{"formula": "α-quartz SiO2(10-10) surface with 7.6 vicinal Si-OH groups per nm²", "case": "etch step (*O)3SiF + Cl2(g) → (*O)2SiClF + *OCl (Cl2 breaking the Si-O back bond), cell area 1.31 nm²", "xc": "transition-state theory on r²SCAN+rVV10", "remark": "this method missed its lab check on barriers; a lower path may exist; the reference surface relaxed to a lower form", "log₁₀[r(1 Torr, 25 °C)/s⁻¹] for reaction from the gas phase (r per free site)": -54.6, "log₁₀[r(1 Torr, 250 °C)/s⁻¹] for reaction from the gas phase (r per free site)": -30.1, "log₁₀[r(1 Torr, 600 °C)/s⁻¹] for reaction from the gas phase (r per free site)": -16.9, "log10 of the rate constant in s⁻¹ for passage from the adsorbed state through the TS at 25 °C": -50.4, "log10 of the rate constant in s⁻¹ for passage from the adsorbed state through the TS at 250 °C": -23.6, "log10 of the rate constant in s⁻¹ for passage from the adsorbed state through the TS at 600 °C": -9.3}
{"formula": "H-covered Ge(001)-2×1", "case": "reaction SiH3CH3(g) + H* → SiH2CH3* + H2(g) (exchange with a surface group; the two bonds swap partners) at a surface Ge atom, 2.56 nm² cell", "xc": "transition-state theory on rev-vdW-DF2//r²SCAN+rVV10", "remark": "not checked against measurements", "log10 of the gas-surface reaction rate in s⁻¹ per free site at a reactant gas pressure of 1 Torr and 300 °C": -14.4, "log10 of the gas-surface reaction rate in s⁻¹ per free site at a reactant gas pressure of 1 Torr and 400 °C": -11.8, "log10 of the gas-surface reaction rate in s⁻¹ per free site at a reactant gas pressure of 1 Torr and 500 °C": -9.9, "common logarithm of the rate constant in s⁻¹ for the adsorbed reactant to cross the barrier at 300 °C": -5.7, "common logarithm of the rate constant in s⁻¹ for the adsorbed reactant to cross the barrier at 400 °C": -3.0, "common logarithm of the rate constant in s⁻¹ for the adsorbed reactant to cross the barrier at 500 °C": -0.9}